First-principles data

compound, system, functional, remark, "surface stress f_xx (x along the 6.40 Å cell edge, tensile > 0) [N/m]", surface stress in the in-plane direction orthogonal to the 6.40 Å edge of the surface cell (positive values tensile) [N/m], abs. shear surface stress (along the 6.40 Å cell axis) [N/m]
"free-standing SnO2(100) thin film (rutile, P42/mnm, 6 cation layers)", "double-sided adsorption, 2 HCl per side per (2×1) cell of 30 Å²", r2SCAN+rVV10, not checked against measurements, -3.39, -0.54, 0.00